crystal  space group  system  theory  remark  result
amorphous carbon-doped silicon oxide (SiCOH) with a methyl/Si molar ratio of two thirds (represented by Si27C18O45H54)  -  reaction Si-O + H2O → Si-OH + H-O of one molecule with one Si-O bond, reactant complex at a single typical site: bond length 1.63 Å, Si under attack with 3 O and 1 C neighbors, departing O with 2 Si neighbors and a bond angle of 145°  r2SCAN+rVV10  the glass is a bond-switching model  Bader charge of the attacked Si 3.15 e; Bader charge of the leaving O -1.64 e; Bader charge of the molecule's O -1.24 e; Bader charge of the transferred H 0.62 e
Si(110) with a single hydrogen atom chemisorbed on each first-layer silicon atom  -  etch step (*Si)(*SiH)2SiH + CF2(g) → (*SiH)2SiH-CF2-*Si (CF2 inserting into the Si-Si back bond), 1.25 nm² supercell  HSE06-D3(BJ)//r2SCAN+rVV10  r2SCAN+rVV10 missed its lab check on barriers  activation barrier (from the adsorbed state) 1.51 eV; transition-state energy (relative to the separated reactants) 1.38 eV; reverse barrier 2.51 eV; overall barrier (largest rise from any state to a later one) 1.51 eV
wurtzite ZnO  P63mc, No. 186  vacant Zn site adjacent to H at an interstitial site, charge -1, atom: O with 1 H at 0.98 Å and 3 Zn at 2.03 to 2.04 Å, 1.0 Å from the defect  HSE06 ΔSCF on r2SCAN geometries  such values missed their lab check  core-level O 1s binding-energy shift (relative to the perfect crystal) 1.47 eV
bixbyite In2O3  Ia-3  B on In's site, C2-symmetric In site, neutral, B relaxed off the site, like an interstitial beside a vacancy, 1e20 defects/cm³, 300 K, relaxation-time approximation  PBEsol (partly with r2SCAN force constants) + T-matrix and Boltzmann transport  the same calculation in r2SCAN missed its lab check  phonon frequency (below which 50% of the heat is carried) 1.1 THz; phonon mean free path (below which 50% of the heat is carried) 160 nm
an O vacancy with added NH near the interface of amorphous Al2O3 on amorphous InGaZnO4  -  6.4 Å into the amorphous InGaZnO4 from interface 1  HSE06  one site in one model; the defect moves or rebonds away from this site; a lower structure may be missing; not checked against measurements  binding energy (positive if bound) relative to a free NH radical (Fermi level at the CBM of amorphous InGaZnO4) 2.82 eV
inward transport of boron atoms at the (110)-oriented tantalum surface  -  1.6 B/nm², most stable site at depth ≤ 2.15 Å → most stable site at 2.15–4.3 Å depth  RPBE on rescaled rev-vdW-DF2 geometries  not checked against measurements  overall barrier (without zero-point energy) 1.53 eV
a shorted capacitor of polar (Pca21) Hf0.5Zr0.5O2 (001) between N-ended NbN(111) electrodes  -  8 cation planes thick, ordered alloy, rock-salt NbN strained to fit the film, abrupt single-domain model, polarization counted from cubic fluorite  TASK on r2SCAN+rVV10 geometries  the same calculation in r2SCAN+rVV10 missed its lab check; an electrode reconstructed; includes any change in the interface's bonding  change in the electron barrier on polarization switching (pointing away from the electrode minus toward it) -1.56 eV
otherwise clean GaAs(110) surface  -  reaction Ga(CH3)2* → GaCH3* + CH3* (decomposition of an adsorbed fragment; the group's CH3 moves to a surface Ga atom that is bonded to its site, and its Ga atom bonds to a surface As atom that is two bonds from its site) at two bonded surface atoms (Ga-CH3 and As-Ga(CH3)2), surface cell area 1.35 nm²  r2SCAN+rVV10  not checked against measurements  reaction energy 0.26 eV
Al6Re  Cmcm, No. 63  Al self-interstitial, Al-Al split interstitial at an Al site, axis close to ⟨1-12⟩  RPBE + dilute-defect thermodynamics  not checked against measurements  effective (Arrhenius) formation energy at 300 °C (stoichiometric crystal) 1.39 eV; effective (Arrhenius) formation energy at 300 °C (0.2 at.% excess Al) 1.22 eV; effective (Arrhenius) formation energy at 300 °C (0.2 at.% excess Re) 1.65 eV
SiCl2⁺ + C2H4 + 2e⁻ channel in electron ionization of gas-phase SiCl2(C2H4)  -  -  ωB97M-V//ωB97X-D3(BJ)  not checked against measurements  thermochemical threshold energy at 0 K 10.51 eV
amorphous Al2O3 surface with an OH density of 7.2 nm⁻²  -  reaction Mo(C6H6)2 → Mo(C6H6)* + C6H6 at a full inhibitor layer of acetic acid (bound by AcOH + OH* → C2H3O2* + H2O; 5.4 per nm²), less one molecule per cell,, 1.11 nm² surface unit cell  rev-vdW-DF2//r2SCAN+rVV10  not checked against measurements; a lower path may exist; a structure isn't fully relaxed; an unconfirmed saddle; one patch of a glass that a learned potential made; the reference layer relaxed to a lower form; the slab has a lower form  transition-state energy (relative to the separated reactants) 1.14 eV; shift of the transition-state energy by the inhibitor (inhibited less uninhibited surface, each at its best site) 0.08 eV
substitutional O at the N site in an amorphous Ta2O5 stack between TiN(001) electrodes with 5.2 extra O/nm²  -  at interface 1, in the electrode monolayer next to the oxide, with 5 Ti–defect bonds, 8.6×10¹³ cm⁻²  HSE06  one site in one model; only its sign was checked against measurements  shift of the electron barrier (positive if the effective work function rises) 0.00 eV
N occupying the oxygen site in underdense a-InGaZnO4 (ρ = 4.75 g cm⁻³)  -  site: O, original bonds: O–In 2.11 Å, O–In 2.14 Å, O–In 2.26 Å  HSE06 (relaxed in HSE06)  a learned potential made the glass; not checked against measurements, and a related check on crystals missed; one site in one model  effective correlation energy U 0.36 eV
reaction CN* → C* + N* on Si/Ti-terminated C54-TiSi2(131) (axes a < b < c)  -  -  rev-vdW-DF2  this method missed its lab check  activation barrier from the adsorbed reactant 1.44 eV
[Au(NO3)(H2O)3]2+ cation in aqueous media  -  square planar, singlet, ligand bound by 1 O; ligand, in any protonation state: nitrate  ωB97M-V/SMD//B3LYP-D4 with no outer waters  -  intrinsic atomic orbital charge on Au 1.59 e; intrinsic atomic orbital charge on the NO3 ligand -0.52 e; mean intrinsic atomic orbital charge per water ligand 0.31 e; intrinsic atomic orbital charge on the most positive H 0.480 e
one added water molecule (whole or as two hydroxyls) in amorphous Ga-Zn oxide (Ga:Zn = 2:1)  -  charge 0, as two hydroxyls, with O bonded to Ga at 1.88 Å, Ga at 1.95 Å, and O bonded to Ga at 1.83 Å  r2SCAN  a learned potential made the glass  highest harmonic wavenumber of the defect's atoms, with the host held 3571 cm-1; mean Bader charge of that O -1.31 e
gas-phase reaction Hf(SiH3)4 → Hf(SiH3)3 + SiH3  -  -  PBE0-D3(BJ)  not checked against measurements  bond dissociation enthalpy at 298 K 243.9 kJ/mol; reaction entropy at 298 K and 1 bar 151 J/(mol K)
Rh2Al5  P63/mmc, No. 194  -  RPBE//rev-vdW-DF2  -  harmonic enthalpy of formation at 298 K -0.726 eV/atom
diamond-cubic Ge  Fd-3m, No. 227  substitutional Mg  DD-RSH-CAM  -  distance from the Mg atom to its nearest neighbour, Ge (charge 0) 2.49 Å; displacement of the Mg atom from the lattice site (charge 0) 0.24 Å; distance from the Mg atom to its nearest neighbour, Ge (charge -1) 2.48 Å; displacement of the Mg atom from the lattice site (charge -1) 0.18 Å
a free-standing (001) film of 6 cation layers cut from polar orthorhombic (Pca21) HfO2  -  polar axis c, with 3 H2O taken up on each face per 26 Å² cell, faces named by its polarization as cut  r2SCAN+rVV10  not checked against measurements; the film left that phase as it relaxed, and what it became depends on the search  mean bond length of O bound to 4 cations (at the polarization's positive face) 2.16 Å; mean Bader charge of O bound to 4 cations (at the polarization's positive face) -1.34 e; mean bond length of OH bound to 1 cation (at the polarization's positive face) 2.03 Å; mean Bader charge of OH bound to 1 cation (at the polarization's positive face) -0.66 e; mean bond length of OH bound to 2 cations (at the polarization's positive face) 2.11 Å; mean Bader charge of OH bound to 2 cations (at the polarization's positive face) -0.67 e
ZnTe  F-43m, No. 216  1/6[11-2](111) slip, glide-set plane, compressed 3% along the slip-plane normal, with the work term of that constant normal stress included in the energy  HSE06 on r2SCAN geometries  not checked against measurements  unstable stacking fault energy (relaxed only along the normal) 709 mJ/m²; fault energy after the whole slip (relaxed only along the normal) 28.2 mJ/m²
Mo  Im-3m  Si on Mo's site  RPBE  the same calculation in PBEsol missed its lab check  isotropic principal value of the elastic dipole (positive if it expands the crystal) -5.4 eV
aqueous Si-Br hydrolysis on post-halogen-etch Si (Si(SiH3)3-Br cluster) with H3O⁺ as the acid  -  associative pathway, 3 additional explicit waters, etchant concentration 1 mol/L  PBE0-D3(BJ)/SMD//B3LYP-D4  this method missed its lab check; the change with temperature is unreliable; rough, as its top isn't a saddle; probably too high, as the hydronium must stay beside the bond  log10 of the Eyring rate per bond in s⁻¹ (80 °C, 1 mol/L of etchant) -2.1; log10 of the Eyring rate per bond in s⁻¹ (160 °C, 1 mol/L of etchant) -1.2
layered hexagonal (held flat) Al0.75Sc0.25N with B on 8.33% of the cation sites  -  clamped to the wurtzite phase's (0001) plane at +1% biaxial strain, one quasi-random Al32Sc12B4N48 cell  r2SCAN+rVV10  not checked against measurements  energy relative to the wurtzite film 172.3 meV per formula unit
α-quartz SiO2  P3221  Sn on Si's site next to a vacancy of O, net spin 1 μB at charge -1 and 0 μB at charge -2  r2SCAN  the same atoms are lower as another defect; such barriers missed their lab check, and real ones can be far lower  classical capture barrier from the configuration-coordinate curves (electron capture at charge -1) 0.16 eV; Marcus capture barrier (electron capture at charge -1) 0.15 eV
an isolated pair of neutral H and Fe atoms  -  lowest electronic state found, spin-unrestricted  scalar-relativistic Hartree-Fock  unlike r2SCAN's  net number of unpaired spins (1.2 Å apart) 5; net number of unpaired spins (1.3 Å apart) 5
Pb atom inserted into amorphous Si3N4  -  0 charge state, average over supercells  r2SCAN  not checked against measurements; a learned potential made the glass; the guest binds to a flaw of the glass in some cells; a lower path may be missing  barrier to migrate 10 Å from its lowest site 7.03 eV
SiSiSi* → Si2* + Si* on Rh(111)  -  -  harmonic transition-state theory on r2SCAN+rVV10//rev-vdW-DF2  the same calculation in rev-vdW-DF2 missed its lab check on barriers; an adsorbate's atoms are at most weakly bonded to each other; the slab's lower magnetic state isn't used  log10 of the forward rate constant in s⁻¹ (200 °C) 10.8; log10 of the forward rate constant in s⁻¹ (300 °C) 11.1; log10 of the forward rate constant in s⁻¹ (400 °C) 11.3; log10 of the backward rate constant in s⁻¹ (300 °C, per site at unit coverages) 9.9
C  Fd-3m, No. 227  substitutional O, q = -1, S = 1/2, approximate Cs symmetry  HSE06  -  net spin on all the C atoms 0.90 electrons; net spin on all the O atoms 0.10 electrons
In-Ga-Zn oxide (amorphous, 1:2:1 metal atomic ratio)  -  In atom (bonded to 5 O; 2.66 Å from the defect) at interstitial H (charge -1; as a hydroxyl; nearest metals Ga at 2.5 Å, Ga at 2.6 Å, Ga at 2.6 Å, In at 2.7 Å and Ga at 3.4 Å)  r2SCAN  not checked against measurements; a learned potential made the glass; metals trap two of the electrons, and in HSE06 such forms are almost never as stable as charge +1; includes a lasting rearrangement of the glass; without the cell's charged background, about 0.2 eV higher per unit of positive charge; with the core hole its sign may differ  initial-state In 1s binding-energy shift (relative to its element's mean in the defect-free film) -0.11 eV; initial-state In 1s binding-energy shift (relative to the same atom without the defect) -0.08 eV
a-Ga-Zn-O (cation ratio Ga:Zn = 1:2)  -  Zn atom (bonded to 4 O; 3.01 Å from the defect) at interstitial H (charge -1; as a hydroxyl; nearest metals Ga at 2.4 Å, Zn at 2.5 Å, Zn at 2.5 Å, Zn at 2.6 Å and Zn at 3.0 Å)  LAK on r2SCAN geometries  such values missed their lab check; a learned potential made the glass; it may ionize in a larger cell; metals trap two of the electrons, and in HSE06 such forms are almost never as stable as charge +1  quadrupole coupling C_Q of ⁶⁷Zn -9.0 MHz
tetragonal SrTiO3  -  Cu replacing Ti, charge -2, spin 1/2, about C1 symmetry, nucleus: O with 1 Ti at 1.82 Å, 1 Cu at 2.06 Å and 4 Sr at 2.56 to 2.91 Å, 2.06 Å from the atom with the most spin  HSE06  some of the distortion may be the host's own  isotropic ¹⁷O hyperfine coupling a -21.9 MHz; axial ¹⁷O hyperfine coupling b (A∥ = a + 2b) -5.04 MHz; quadrupole coupling eQVzz/h of ¹⁷O -1.20 MHz; field-gradient asymmetry η 0.13; net spin on the atom (in its Voronoi cell) 0.024 electrons; net s spin on the atom (in its PAW sphere) 0.003 electrons